DFT results

HSE06 predicts that a niobium dopant on a magnesium site (NbMg) in rock-salt MgO (charge +2, spin 1/2, about D4h symmetry, nucleus: Nb with 6 O at 2.00 to 2.09 Å, part of the defect and with the most spin) (remark: transition-metal guests' couplings missed their lab check; much of the isotropic part may be the PAW potential's error; the PAW potential put a test molecule's isotropic part far off; the orbital term is left out, and may be large) has a smallest-magnitude principal value of the ⁹³Nb hyperfine tensor of -154 MHz, an intermediate-magnitude ⁹³Nb A-tensor eigenvalue of -154 MHz, a ⁹³Nb principal hyperfine coupling constant of largest magnitude of -476 MHz and a core spin-polarization correction to the Fermi-contact hyperfine parameter a_iso of ⁹³Nb of -48.7 MHz.